First-principles data

gas-phase abstraction Rh(EtCp)(cod) + H → Rh(cyclo[CH2CH2CHCHCH2CHCHCH])(EtCp) + H2, cod: 1,5-cyclooctadiene by PW6B95-D3(BJ)//ωB97X-D3(BJ) (remark: the same calculation in ωB97M-V missed its lab check on activation energies) → ΔH‡(298 K) relative to separated reactants on the doublet surface 2.5 kJ/mol
non-crystalline HfO2 layer over a non-crystalline Al2O3 underlayer, Al atom (bonded to 1 H at 1.77 Å and 4 O at 1.81 to 1.87 Å; bonded to the added H; 5.3 Å into the amorphous Al2O3 from the other interface) at interstitial H (charge -1; 4.7 Å into the amorphous Al2O3 from the interface) in a stack by HSE06 (remark: one small model of the interface) → ground-state IAO charge of Al 1.25 e
aluminum nitride (AlN), Ge–H defect pair (Ge_Al–H_i), charge -1, spin 1/2, about Cs symmetry, nucleus: N with 3 Al at 1.85 to 1.87 Å and 1 Ge at 2.10 Å, 2.1 Å from the atom with the most spin by PBEsol on HSE06 geometries (remark: this charge is never the stable one) → a_iso(¹⁴N) 53.3 MHz, dipolar hyperfine coupling T of ¹⁴N (A∥ = A_iso + 2T) 5.18 MHz, quadrupolar coupling constant CQ for nitrogen-14 1.22 MHz, local spin population from Voronoi analysis 0.120 electrons
Ta(110) + 19.6 Cl/nm² (adsorbed on the bare surface), reaction Cl(g) → Cl(surface), surface area of 0.92 nm² per cell by rev-vdW-DF2//r²SCAN+rVV10 (remark: r2SCAN+rVV10 missed its lab check; a rebuilt layer, which a real surface needn't reach) → average reaction energy from zero to this coverage -3.52 eV
clean wurtzite ZnO(10-10), surface Zn atom (bonded to 3 O, and to C of the adsorbate; 0.3 Å above the adsorbate-free surface's top heavy atom; one of 2 alike) beside the adsorbed product of the step AlMe2* → AlMe* + Me* (earlier: AlMe3 monomer dissociates at its bond to Me), θ = 0.75 nm⁻² by HSE06 ΔSCF on r²SCAN+rVV10 geometries (remark: its lab check passed, but had no case like this; the product may have lower forms) → Zn 2p3/2 relative binding energy (substrate line set to zero) -0.08 eV
cubic rocksalt (B1) AlN with magnesium and germanium substituting 8.33% and 8.33% of the cations, respectively, cell and ions relaxed to zero stress, single Al40Mg4Ge4N48 SQS cell by HSE06 on r²SCAN+rVV10 geometries (remark: this method missed its lab check) → theoretical bandgap energy (counting any defect levels) 4.21 eV
α-CaF2, Cr in an interstitial position, growth conditions chosen to minimise the dopant's formation energy, Cr chemical potential 0 eV referenced to the element by r²SCAN with HSE06 band edges (remark: a lower state may be missing; not checked against measurements) → formation energy E_f of the defect with charge +1 for a Fermi level at the top of the valence band -1.71 eV, formation energy E_f of the defect with charge 0 for a Fermi level at the top of the valence band 7.10 eV, formation energy E_f of the defect with charge -1 for a Fermi level at the top of the valence band 14.74 eV, formation energy E_f of the defect with charge -2 for a Fermi level at the top of the valence band 23.66 eV, formation energy E_f of the defect with charge -3 for a Fermi level at the top of the valence band 32.25 eV
gallium arsenide (GaAs), Si–vacancy defect pair (Si_As–Va_Ga), charge -1, spin 1/2, about Cs symmetry, nucleus: Ga with 4 As at 2.45 to 2.47 Å, 2.46 Å from the atom with the most spin, mean of 2 alike by r²SCAN on HSE06 geometries (remark: this charge is never the stable one) → local spin population from Voronoi analysis 0.018 electrons
clean Cu(111) surface, N atom (bonded to 2 C and Zr; N-C 1.45 to 1.46 Å, N-Zr 2.08 Å) of intact adsorbed Zr(NEtMe)4, θ = 0.67 nm⁻² by RPBE ΔSCF on r²SCAN+rVV10 geometries (remark: its lab check passed, but had no case like this; the hole is probably overscreened in this small cell; a charge-transfer final state, so the main line may lie higher) → BE(N 1s) relative to the Fermi edge with single-line experimental calibration 397.87 eV
α-quartz SiO2 (P3221), C on O's site next to Zr on Si's site, charge +1, spin 1/2, about C1 symmetry, nucleus: O with 1 Si at 1.61 Å and 1 Zr at 1.93 Å, 2.8 Å from the atom with the most spin by HSE06 (remark: a lower, rearranged state exists) → isotropic ¹⁷O hyperfine constant A_iso -8.09 MHz, ¹⁷O dipolar hyperfine coupling T (A∥ = a_iso + 2T) -4.95 MHz, quadrupolar coupling constant χ of oxygen-17 -2.97 MHz, quadrupolar asymmetry parameter ηQ 0.39, local spin population from Voronoi analysis 0.035 electrons, net s-electron spin within the atom's projector augmented-wave sphere 0.001 electrons
8-formula-unit BaTiO3 perovskite supercell with 4 Na substituted for Ba and 4 Nb for Ti, single quasirandom supercell relaxed to zero stress, Cc, pseudocubic axes ordered a ≤ b ≤ c by PBEsol (remark: not checked against measurements; includes local shifts around the defects) → average a-axis polar displacement of titanium atoms 0.103 Å, mean polar displacement Δ_Ti along b 0.115 Å, c component of the average Ti polar displacement 0.115 Å
Ru2Al3 intermetallic (I4/mmm), vacancy-assisted K migration, substituting for Al, as a complex with a vacant Al site by PBEsol on r²SCAN geometries (remark: not checked against measurements) → solute–vacancy binding energy (positive = attractive) 1.01 eV